Simulation summary

OSrTeZn in P63mc, hexagonal was studied in N12, where its hole mass (harmonic mean over directions) equals 0.318 m_e.

Within HSE, the (110) face of rock-salt barium polonide (7.5 Å thin film) is found to have a mean distance to the nearest neighbour of 3.537 Å, a distance between the film's outermost nuclei of 5.091 Å and a shortest distance between two atoms of 3.481 Å.

The (11-20) face of AuBa2IO2 in R-3m, rhombohedral (4.3 Å thin film) was studied in sX-LDA, where its calculated smallest direct gap equals 3.335 eV.

Within r²SCAN, the (110) face of ordered Ta2W2.5Mo0.5 in P4/mmm, tetragonal (4.5 Å thin film) is found to have a calculated band gap of 0.00 eV.

MnFe2Pd4Ni5 in P4/mmm was studied in r²SCAN, where its density of states within about 0.4 eV of the Fermi level equals 0.604 states/eV per atom, its spin polarisation near the Fermi level equals -50.35 % and its largest spin moment on one atom equals 3.664 μB.

Niobium-site tantalum in Cs2F5NaNbO in I4mm, tetragonal (1 out of 4) was studied in GGA-PBEsol (remark: doubtful: two programs disagree under PBEsol), where its substitution energy equals 0.08 eV.

Ir4PdSc5 in P4/mmm, tetragonal was studied in GGA-PBEsol, where its shear modulus (Hill average) equals 74.69 GPa, its Young's modulus (Hill average) equals 195.1 GPa, its elastic constant C11 equals 280.2 GPa, its elastic constant C12 equals 91.60 GPa, its elastic constant C13 equals 132.4 GPa and its elastic constant C33 equals 236.6 GPa.

The (100) surface of MnAg3Se4 in I-42m (14.6 Å film) was studied in AM05 (remark: doubtful: it includes the strain energy of another functional's geometry), where its surface energy equals 0.08 J/m2.

A neutral barium vacancy in BaCu2Rh in R3m, rhombohedral (32-atom supercell, referenced to the pure elements) was studied in HSE (remark: doubtful: it includes the strain energy of another functional's geometry), where its formation energy equals 2.75 eV.

Within r²SCAN, the (010) face of C2La6N in C2/m, monoclinic (7.3 Å thin film) is found to have a work function of 2.45 eV.

A neutral Ba interstitial in Ba4CaAl5Sn in P-6m2 (33-atom cell) was studied in HSE, where its density of states within about 0.4 eV of the Fermi level equals 0.255 states/eV per atom.

Tungsten-site gold in ReO3-type tungstic oxide (1 out of 8) was studied in DFT-LDA (remark: doubtful), where its net spin moment of the cell equals 0.333 μB and its largest spin moment on one atom equals 0.025 μB.

AuCo2Te4 in I41/amd, tetragonal was studied in EV93, where its density of states within about 0.4 eV of the Fermi level equals 0.404 states/eV per atom.

zircon-type yttrium arsenate in I41/amd, tetragonal was studied in WC, where its formation energy equals -2.38 eV/atom.

Within r²SCAN, Au substituting for Rh in NbRhSi in Pnma (1 in 8) is found to have a lattice constant a of 6.432 Å, a lattice constant b of 3.753 Å, a lattice constant c of 7.347 Å, a mean distance from the doped site to its 4 nearest neighbours of 2.500 Å and a change in volume per atom of 1.009 %.

BaCa3Sr4Cd8 in R3m was studied in PET-OMat-S (machine-learned potential), where its shear modulus (Hill average) equals 7.19 GPa, its Young's modulus (Hill average) equals 19.10 GPa, its elastic constant C11 equals 34.82 GPa, its elastic constant C12 equals 19.48 GPa, its elastic constant C13 equals 13.77 GPa and its elastic constant C33 equals 17.82 GPa.

NiPt2Zr3 in P21/m, monoclinic was studied in MACE-MPA-0 (machine-learned potential), where its volume equals 18.6 Å³/atom.

Silicon-site aluminum (next to 6 Ni and 2 Si) in ordered NiGe0.25Si0.75 in Cmc21, orthorhombic (doped with 16.7% aluminum) was studied in HSE, where its density of states within about 0.4 eV of the Fermi level equals 0.189 states/eV per atom.

In substituting for Sb (site 2 of 3) in hexagonal Sb2Te in P-3m1 (1 in 24) was studied in N12, where its density of states within about 0.4 eV of the Fermi level equals 0.197 states/eV per atom.

Within HSE, the (11-20) face of Mo3Ru5 in P-6m2, hexagonal (5.5 Å thin film) (remark: doubtful: it includes the strain energy of another functional's geometry) is found to have a surface energy of 3.03 J/m2.

A neutral H interstitial in La5Ga2Sn in I4/mcm (32-atom cell) was studied in SG4, where its density of states within about 0.4 eV of the Fermi level equals 1.129 states/eV per atom.

Within GGA-PBEsol, bismuth-site lead (site 2 of 2) in Bi3La4Te in I4/mmm, tetragonal (doped with 6.67% lead) is found to have a density of states within about 0.4 eV of the Fermi level of 0.335 states/eV per atom.

Within HSE, AgLi2S3SeV in Cm, monoclinic is found to have a median energy of the optical transitions of 5.877 eV.

Within HSE, Zn2OS in I-42d is found to have a calculated widest gap near the Fermi level of 2.484 eV and a calculated gap between filled and empty levels of 2.484 eV. In experiments on ZnO0.5S0.5 (alloy), the band gap is 2.6 eV (film).